First-principles data

transition-state theory on HSE06-D3(BJ)//r2SCAN+rVV10 run on amorphous Si3N4 surface with 4.3 NH2 nm⁻² and 4.3 NH nm⁻², MoCl5 adsorbed on a full inhibitor layer of methanesulfonic acid (bound by MeSO3H + NH2* → CH3SO3* + NH3; 3.4 per nm²), 1.16 nm² supercell, gas pressure 10 Pa (remark: not checked against measurements; one patch of a glass that a learned potential made; the slab has a lower form; with estimated vibrations) finished: log10 of the equilibrium fractional coverage by the intact molecule, ignoring reactions (400 °C) = -8.7
transition-state theory on ωB97M-V//r2SCAN+rVV10 run on amorphous SiO2 with 4.1 OH per nm², H2 adsorbed on a full inhibitor layer of butylphosphonic acid (bound by BuPO3H2 + OH* → PC4H10O3* + H2O; 3.4 per nm²), 1.45 nm² cell, gas at 10 Pa (remark: r2SCAN+rVV10 missed its lab check on layers' densities and losses; one patch of a glass that a learned potential made; the slab has a lower form) finished: log10 of the equilibrium fractional coverage by the intact molecule, ignoring reactions (250 °C) = -7.5
transition-state theory on r2SCAN+rVV10 run on bare W(110) surface, bis(ethylcyclopentadienyl)ruthenium adsorbed on a full inhibitor layer of (dimethylamino)trimethylsilane (bound by SiMe3(NMe2) → SiC5H14N* + ½ H2; 2.0 per nm²), 1.48 nm² supercell, gas pressure 10 Pa (remark: not checked against measurements; with estimated vibrations) finished: log10 of the equilibrium fractional coverage by the intact molecule, ignoring reactions (250 °C) = -8.9
transition-state theory on r2SCAN+rVV10 run on bare Cu(111) surface, (cyclopentadienyl)tris(dimethylamido)hafnium adsorbed on a full inhibitor layer of diethyl sulfide (bound by Et2S → C4H9S* + ½ H2; 2.7 per nm²), less one molecule per cell,, 1.48 nm² supercell, gas pressure 10 Pa (remark: not checked against measurements; with estimated vibrations) finished: log10 of the equilibrium fractional coverage by the intact molecule, ignoring reactions (250 °C) = -6.6
transition-state theory on rev-vdW-DF2//r2SCAN+rVV10 run on bare Ru(0001) surface, bis(ethylcyclopentadienyl)ruthenium adsorbed on a full inhibitor layer of pivalic acid (bound by tBuCOOH → C5H9O2* + ½ H2; 3.8 per nm²), less one molecule per cell,, 1.57 nm² supercell, gas pressure 10 Pa (remark: not checked against measurements; the inhibitors move aside, over an unknown barrier; with estimated vibrations) finished: log10 of the equilibrium fractional coverage by the intact molecule, ignoring reactions (250 °C) = -10.3
transition-state theory on optB88-vdW//r2SCAN+rVV10 run on bare Mo(110) surface, MoO2Cl2 adsorbed on a full inhibitor layer of butylphosphonic acid (bound by BuPO3H2 → PC4H10O3* + ½ H2; 5.9 per nm²), 1.54 nm² supercell, gas pressure 10 Pa (remark: not checked against measurements; the adsorbed precursor is ionized, so this holds only at about one per cell; with estimated vibrations) finished: log10 of the equilibrium fractional coverage by the intact molecule, ignoring reactions (400 °C) = -7.4